compound  case  theory  remark  result
In-Ga-O in the amorphous phase (In:Ga at. ratio 1:1)  free of defects  r²SCAN with semicore states  such values missed their lab check; a learned potential made the glass  site-averaged absolute NQCC (C_Q) of O-17, mean across 8 quenched structures 4.19 MHz; lower end of the range of mean ¹⁷O C_Q magnitudes across 8 quenched samples 3.92 MHz; largest site-averaged ¹⁷O C_Q magnitude among 8 quenched models 4.43 MHz; 1σ scatter of the mean quadrupole coupling constant magnitude C_Q of ¹⁷O over 8 quenched samples 0.18 MHz; mean size of the quadrupole coupling C_Q of ⁷¹Ga, mean over 8 quenched samples 18.0 MHz; mean size of the quadrupole coupling C_Q of ⁷¹Ga, lowest of 8 quenched samples 16.6 MHz
amorphous In-Zn oxide (In:Zn = 2:1)  defect-free  LAK on r²SCAN geometries  such values missed their lab check; a learned potential made the glass  site-averaged absolute NQCC (C_Q) of O-17, mean across 8 quenched structures 2.57 MHz; lower end of the range of mean ¹⁷O C_Q magnitudes across 8 quenched samples 2.44 MHz; largest site-averaged ¹⁷O C_Q magnitude among 8 quenched models 2.75 MHz; 1σ scatter of the mean quadrupole coupling constant magnitude C_Q of ¹⁷O over 8 quenched samples 0.09 MHz; mean size of the quadrupole coupling C_Q of ⁶⁷Zn, mean over 8 quenched samples 21.1 MHz; mean size of the quadrupole coupling C_Q of ⁶⁷Zn, lowest of 8 quenched samples 20.0 MHz
In-Ga-O in the amorphous phase (In:Ga at. ratio 1:5)  free of defects  LAK on r²SCAN geometries  such values missed their lab check; a learned potential made the glass  site-averaged absolute NQCC (C_Q) of O-17, mean across 8 quenched structures 4.62 MHz; lower end of the range of mean ¹⁷O C_Q magnitudes across 8 quenched samples 4.49 MHz; largest site-averaged ¹⁷O C_Q magnitude among 8 quenched models 4.90 MHz; 1σ scatter of the mean quadrupole coupling constant magnitude C_Q of ¹⁷O over 8 quenched samples 0.17 MHz; mean size of the quadrupole coupling C_Q of ⁷¹Ga, mean over 8 quenched samples 16.9 MHz; mean size of the quadrupole coupling C_Q of ⁷¹Ga, lowest of 8 quenched samples 15.8 MHz
amorphous In-Zn oxide (In:Zn = 1:5)  78 O atoms, defect-free, quenched sample 5  LAK on r²SCAN geometries  such values missed their lab check; a learned potential made the glass  avg. ¹⁷O QCC magnitude (C_Q, all sites) 2.24 MHz; average magnitude of C_Q(¹⁷O) for the 6 O atoms bonded to 3 metals 3.28 MHz; average magnitude of C_Q(¹⁷O) for the 65 O atoms bonded to 4 metals 2.22 MHz; average magnitude of C_Q(¹⁷O) for the 7 O atoms bonded to 5 metals 1.56 MHz